DFT results

We ran r2SCAN+rVV10 with HSE06 band edges on a Cu interstitial defect in Mg3CdTe4 (P-43m, No. 215) (alloy with ordered site occupancies) (remark: a lower state may be missing; such peaks were too low in GaN) and found that its emission peak energy for radiative hole capture in charge state -1 is 1.82 eV. When Hf incorporated on the Si sublattice in Si2CN4 (Aea2, No. 41) is calculated with r2SCAN with HSE06 band edges (remark: may be too deep; the carriers may be the host's own; a charge may not be stable; such peaks were too low in GaN), the emission peak energy for radiative hole capture in charge state -2 is 2.00 eV. We ran r2SCAN with HSE06 band edges on Ge incorporated on the Zr sublattice in orthorhombic PbZrO3 (remark: the carriers may be the host's own; a charge may not be stable; such peaks were too low in GaN) and found that its PL band maximum ħω_max for radiative capture of a CBM electron in charge state +4 is 2.19 eV. When Au on Al's site in ScAl7N8 (Cm) (an ordered alloy, on the 2a site with 4 N neighbours at a mean 1.91 Å) is calculated with r2SCAN with HSE06 band edges (remark: such peaks were too low in GaN), the PL band maximum ħω_max for radiative capture of a CBM electron in charge state -1 is 2.16 eV. We ran r2SCAN with HSE06 band edges on Ir incorporated on the Y sublattice in rhombohedral YOF (remark: such peaks were too low in GaN) and found that its PL band maximum ħω_max for radiative capture of a CBM electron in charge state 0 is 2.33 eV. We ran r2SCAN with HSE06 band edges on Ba incorporated on the Al sublattice in luzonite Ga3AlAs4 (P-43m, No. 215) (alloy with ordered site occupancies) (remark: such peaks were too low in GaN; this method missed its lab check on levels) and found that its PL band maximum ħω_max for radiative capture of a CBM electron in charge state 0 is 0.58 eV. When a B interstitial defect in stibnite Sb2S3 (Pnma, No. 62) is calculated with r2SCAN+rVV10 with HSE06 band edges (remark: a lower state may be missing; such peaks were too low in GaN), the emission peak energy for radiative hole capture in charge state +2 is 0.79 eV. We ran r2SCAN with HSE06 band edges on Ba on In's site in InAl3P4 (P-43m) (an ordered alloy) (remark: such peaks were too low in GaN; this method missed its lab check on levels) and found that its PL band maximum ħω_max for radiative capture of a CBM electron in charge state 0 is 0.95 eV.